{"compound": "orthorhombic TaNbCo", "space_group": "Fmmm", "system": "Zn at the Co position (Zn_Co), 1 of 12 replaced", "method": "DFT-PBEsol", "ΔE_sub [eV]": 1.11}